Simulation summary

With PBEsol, we obtain for Ti2CdBr4 (space group C2/m, monoclinic) a bulk modulus of 16 GPa.